zirconium disilicide (space group Cmcm), vacancy-mediated Pd diffusion, Zr-site substitution with a V_Zr partner, c < a < b setting by r2SCAN (remark: not checked against measurements) → vacancy–solute binding energy, positive for attraction -0.15 eV